Simulation summary

Crystal  Symmetry  Theory  Remark  Energy of mixing ΔE_mix (reference states: PbO2 and SnO2, both in space group P42/mnm) [meV per atom]
SnPb3O8  Immm  PBE+D3  doubtful: the cell and its end members may not have kept one structure  9.459